Q: What does SCAN+rVV10 give for HfIrRhSn (I-4m2)?
A: The density of states N(E) averaged over approximately E_F ± 0.2 eV is 0.235 states/eV per atom and the mean magnitude of the group velocity on the Fermi surface is 2.811 10⁵ m/s.